oxygen vacancy with 2 incorporated hydrogen atoms near the interface of amorphous HfO<sub>2</sub> on amorphous InGa<sub>3</sub>Zn<sub>2</sub>O<sub>8</sub>, 0.7 Å into the amorphous InGa3Zn2O8 from interface 1 by hybrid DFT (HSE06) (remark: one site in one model; a nearby site is lower; a lower state of another sort isn't counted; a lower structure may be missing; the passivant doesn't stay bonded at the defect; includes a wider rearrangement of the stack; not checked against measurements) => binding energy (positive if bound) relative to 2 separate atoms of interstitial H 4.9 Å into the amorphous InGa<sub>3</sub>Zn<sub>2</sub>O<sub>8</sub>, Fermi level at the VBM of amorphous InGa<sub>3</sub>Zn<sub>2</sub>O<sub>8</sub> -0.26 eV, BE (positive if bound) vs. 2 separate interstitial H 4.9 Å into a-InGa<sub>3</sub>Zn<sub>2</sub>O<sub>8</sub>, E<sub>F</sub> at the a-InGa<sub>3</sub>Zn<sub>2</sub>O<sub>8</sub> gap centre -0.26 eV, BE (positive if bound) vs. 2 separate interstitial H 4.9 Å into a-InGa<sub>3</sub>Zn<sub>2</sub>O<sub>8</sub>, E<sub>F</sub> set at the a-InGa<sub>3</sub>Zn<sub>2</sub>O<sub>8</sub> CBM -0.26 eV